trigonal LiRaFeF6 (P312) was studied in HISS, where its magnetic moment per atom equals 0.56 Bohr magnetons per atom.